Task: estimate the ωB97M-V//ωB97X-D3(BJ) result for gaseous Cr(CO)4(NH3) (name: amminetetracarbonylchromium).
Answer: Cr 3d character of the vertically ionized orbital 68 %, O 2p character of the vertically ionized orbital 16 %, C 2p character of the vertically ionized orbital 12 % and r.m.s. radius of the orbital that loses an electron on vertical ionisation 1.6 angstrom

Task: estimate the ωB97M-V//ωB97X-D3(BJ) result for gaseous Cr(CO)4(NCMe) (name: (acetonitrile)tetracarbonylchromium).
Answer: Cr 3d character of the vertically ionized orbital 70 %, O 2p character of the vertically ionized orbital 15 %, C 2p character of the vertically ionized orbital 12 % and r.m.s. radius of the orbital that loses an electron on vertical ionisation 1.6 angstrom